DFT results

Formula & Case & Method & Remark & Result \\
\hline
the gas-phase reaction MoO2(iPr-amd)2 → MoO(iPr-amd)2 + O & iPr-amd: N,N'-diisopropylacetamidinato & a collision-limit estimate on ωB97M(2)//PBE0-D3(BJ) & not checked against measurements; the functionals disagree widely & upper-limit estimate of log10(k_∞ / s⁻¹) at T = 200 °C -41.8; upper-limit estimate of log10(k_∞ / s⁻¹) at T = 300 °C -31.4; upper-limit estimate of log10(k_∞ / s⁻¹) at T = 400 °C -24.1 \\
free-standing Hf0.5Zr0.5O2 slab (parent phase: tetragonal P42/nmc, orientation: (001), cation layers: 6) & hkl relative to a 3.6 Å × 3.6 Å × 5.2 Å cell, alternating Hf and Zr cation planes, each surface covered with 2 NH3 per 26 Å² cell & PBEsol on r2SCAN+rVV10 geometries & not checked against measurements & E(parent bulk) − E(monoclinic P21/c bulk) 106.7 meV per cation \\